* IrSn (Pnma), on the lattice of IrGe: HISS density of states within about 0.4 eV of the Fermi level 0.329 states/eV per atom
* Ti₃CoIr₂Al₆ (Cmmm), at 15 GPa: PET-OMAD-S (machine-learned potential) lowest optical phonon at the zone centre (negative if imaginary) 116.3 cm⁻¹
* MgRuIrAl (F4̄3m): PBEsol elastic Debye temperature 412.6 K
* BaPt₂ (Fd3̄m): PET-OMAD-S (machine-learned potential) volume 21 Å³/atom